Simulation summary

Task: estimate the WC result for CuAu-ordered Ga2PAs [P-4m2] ((001) plane strained biaxially by +2%).
Answer: E(ε) − E(0) 6.481 meV/atom and mean biaxial stress (tension positive) 2.329 GPa

Q: What does CHGNet 0.3.0 (machine-learned potential) give for Ti2Co3Ni2Al3 [P4mm] (+3% uniaxial strain along [100])?
A: The E(ε) − E(0) is 1.562 meV/atom and the stress along the uniaxial loading direction (positive for tension) is 1.518 GPa.

Task: estimate the EAM (force field) result for Ta3Ti2W3 [Immm] (uniaxially strained by -1.6% along [001]).
Answer: E(ε) − E(0) 3.176 meV/atom and stress along the uniaxial loading direction (positive for tension) -3.709 GPa

Q: What does PET-MAD-S 1.6 (machine-learned potential) give for scheelite-type BaWO4 [I4_1/a] (sheared by +4.5% between the [001] and [110] axes)?
A: The E(ε) − E(0) is 2.822 meV/atom and the stress in shear is 1.188 GPa.

Task: estimate the r2SCAN result for chalcopyrite-type CuPN2 (+1.6% biaxial (100) strain at constant perpendicular cell length).
Answer: E(ε) − E(0) 7.099 meV/atom and mean biaxial stress (tension positive) 7.794 GPa

Task: estimate the MACE-MPA-0+D3(BJ) (machine-learned potential) result for Zn7S3Se4 [Imm2] ((001) plane strained biaxially by -0.5%).
Answer: E(ε) − E(0) 0.236 meV/atom and mean biaxial stress (tension positive) -0.359 GPa

Q: What does r2SCAN give for Mo3RuIrPt [Amm2] (+1.2% uniaxial strain along [001]) (remark: doubtful)?
A: The E(ε) − E(0) is 2.158 meV/atom.

Task: estimate the PET-OMat-S (machine-learned potential) result for IrAg2CuAl4 [P3m1] (+1.5% biaxial strain in the (0001) plane, other dimensions held).
Answer: E(ε) − E(0) 6.076 meV/atom and mean biaxial stress (tension positive) 3.893 GPa

Task: estimate the rev-vdW-DF2 result for SbAlCl6 [C2/m] (+1% biaxial (010) strain at constant perpendicular cell length).
Answer: E(ε) − E(0) 0.021 meV/atom and mean biaxial stress (tension positive) 0.181 GPa

Q: What does PBEsol give for chalcopyrite CuInTe2 (uniaxially strained by -0.75% along [001])?
A: The E(ε) − E(0) is 0.197 meV/atom and the stress along the uniaxial loading direction (positive for tension) is -0.267 GPa.

Q: What does MACE-MPA-0 (machine-learned potential) give for Sr2Ga2Bi [Cmmm] (+3% biaxial (001) strain at constant perpendicular cell length)?
A: The E(ε) − E(0) is 11.86 meV/atom and the mean biaxial stress (tension positive) is 1.915 GPa.

Task: estimate the CHGNet 0.3.0 (machine-learned potential) result for rhombohedral LaCrO3 ((10-10) plane strained biaxially by -3%).
Answer: E(ε) − E(0) 13.74 meV/atom and mean biaxial stress (tension positive) -6.359 GPa

Task: estimate the PET-OMat-S (machine-learned potential) result for beta-Cr2N (uniaxially strained by +1% along [1-100]).
Answer: E(ε) − E(0) 0.716 meV/atom and stress along the uniaxial loading direction (positive for tension) 2.364 GPa

Q: What does MACE-MPA-0 (machine-learned potential) give for D022 VAl3 ((110) plane strained biaxially by -1%)?
A: The E(ε) − E(0) is 2.954 meV/atom and the mean biaxial stress (tension positive) is -3.385 GPa.

Q: What does PET-OMat-S (machine-learned potential) give for Ni12AlSi3 [P4/mmm] ([001] axis strained by +4.5%, remaining dimensions unchanged)?
A: The E(ε) − E(0) is 19.49 meV/atom and the stress along the uniaxial loading direction (positive for tension) is 12.23 GPa.

Task: estimate the GFN1-xTB (tight binding) result for Al5As4Sb [I-4] (uniaxially strained by +2.25% along [001]).
Answer: E(ε) − E(0) 1.678 meV/atom and stress along the uniaxial loading direction (positive for tension) 1.103 GPa

Q: What does PET-MAD-S 1.6 (machine-learned potential) give for TiNb4C4 [I4/m] (uniaxially strained by +1% along [110])?
A: The E(ε) − E(0) is 1.255 meV/atom and the stress along the uniaxial loading direction (positive for tension) is 3.372 GPa.

Task: estimate the PET-OMat-S (machine-learned potential) result for kesterite Cu2ZnGeS4 (uniaxially strained by -1% along [110]).
Answer: E(ε) − E(0) 0.567 meV/atom and stress along the uniaxial loading direction (positive for tension) -0.965 GPa

Q: What does r2SCAN give for Pb2CdSnSe2S2 [Pm] ((100) plane strained biaxially by -0.8%)?
A: The E(ε) − E(0) is 0.791 meV/atom and the mean biaxial stress (tension positive) is -0.616 GPa.

Q: What does PET-MAD-S 1.6 (machine-learned potential) give for Ca3ScAu4 [P4/mmm] ((001) plane strained biaxially by -1.5%)?
A: The E(ε) − E(0) is 3.110 meV/atom and the mean biaxial stress (tension positive) is -1.481 GPa.

Q: What does PBEsol give for Zr4Te5S [C2/m] (+3% biaxial (010) strain at constant perpendicular cell length)?
A: The E(ε) − E(0) is 18.09 meV/atom and the mean biaxial stress (tension positive) is 3.476 GPa.

Task: estimate the MACE-MPA-0 (machine-learned potential) result for Lu3CuO6 [P-1] (uniaxially strained by +3% along [010]).
Answer: E(ε) − E(0) 9.125 meV/atom and stress along the uniaxial loading direction (positive for tension) 7.936 GPa

Task: estimate the PET-OMat-S (machine-learned potential) result for NdPt2SiGe [I4mm] (sheared by +3.6% between the [001] and [100] axes).
Answer: E(ε) − E(0) 4.751 meV/atom and stress in shear 2.245 GPa

Q: What does PET-OMAD-S (machine-learned potential) give for AgAlSiTe4 [I-4] (uniaxially strained by +1.6% along [001])?
A: The E(ε) − E(0) is 0.901 meV/atom and the stress along the uniaxial loading direction (positive for tension) is 0.604 GPa.